Calculated properties

Crystal & Space group & Theory & Remark & Magnetic moment [μB per atom] \\
\hline
trigonal Ti$_2$SnO$_6$ & No. 150 & r²SCAN & - & 0.0 \\
tetragonal LaRuIrSi$_2$ & No. 119 & GGA-PBEsol & - & 0.0 \\
rhombohedral Mg$_8$ThSi$_7$F$_{48}$ & No. 148 & r²SCAN & - & 0.0 \\
orthorhombic Sr$_3$Ag$_2$Ga$_9$ & No. 71 & r²SCAN & - & 0.0 \\
tetragonal Mn$_7$SiSb$_2$ & No. 107 & r²SCAN & - & 0.3 \\
Dy5Tm3Ir2In2 & F-43m & r²SCAN & 4f moments left out & 0.0 \\
rhombohedral Fe$_2$Sb & No. 166 & r²SCAN & the magnetic order is undecided & 1.8 \\
rhombohedral Sr$_{11}$Pb$_4$W$_3$N$_{12}$ & No. 146 & r2SCAN+rVV10 & - & 0.0 \\
Rb2Ba2Te3 & I213 & r2SCAN+rVV10 & - & 0.0 \\
trigonal La$_2$AsO$_2$ & No. 164 & r²SCAN & the magnetic order is undecided & 0.0 \\
monoclinic LiTl$_2$In$_3$F$_{12}$ & No. 14 & r2SCAN+rVV10 & - & 0.0 \\
monoclinic Sc$_2$Nb$_2$N$_5$H & No. 5 & r²SCAN & - & 0.0 \\